First-principles data

Within DFT-LDA, AgZnVO<sub>4</sub> (I-4) is found to have an average electron effective mass of 1.29 m_0.
Sn<sub>2</sub>Mg<sub>2</sub>S<sub>3</sub>Se (Pmm2) was studied in HISS+SOC, where its average electron effective mass equals 0.45 m_0.
Within rSCAN, NaAlTe2 (C2) is found to have an average electron effective mass of 0.83 m_0.
NaMgZnBO<sub>3</sub>Br<sub>2</sub> (R3) was studied in LDA+U, where its average electron effective mass equals 0.40 m_0.
Within DFT (PBEsol), BaTiP<sub>2</sub>O<sub>8</sub> (P-3m1) is found to have an average electron effective mass of 1.11 m_0.
Within r2SCAN meta-GGA, K<sub>3</sub>TaTe<sub>4</sub> (I-43m) is found to have an average electron effective mass of 0.82 m_0.
Rb2Mg2PSb (P4mm) was studied in BLYP, where its average electron effective mass equals 0.15 m_0.
Within r2SCAN meta-GGA, Ag<sub>2</sub>SnS<sub>2</sub>Se (Cmc2<sub>1</sub>) is found to have an average electron effective mass of 0.09 m_0.
GdInO<sub>3</sub> (R-3c) was studied in PBEsol+SOC, where its average electron effective mass equals 0.39 m_0.
Within r2SCAN meta-GGA, Mg<sub>4</sub>HgSSe<sub>4</sub> (R3m) is found to have an average electron effective mass of 0.18 m_0.
Mg<sub>2</sub>Hg<sub>2</sub>SSe<sub>3</sub> (P3m1) was studied in mTASK, where its average electron effective mass equals 0.15 m_0.
Within HSE06 hybrid DFT, CdSc2S4 (P-42m) is found to have an average electron effective mass of 0.39 m_0.